DFT results

Pa6CCl15 (space group I4mm) by r²SCAN+rVV10 -> cell volume per atom 26.8 Å^3/atom
PmGdV2O8 (space group I-4m2) by r²SCAN -> cell volume per atom 14.0 Å^3/atom